Simulation summary

SnZrO$_{4}$ (Cmmm), at 2 GPa by HSE06 => calculated energy band gap 4.02 eV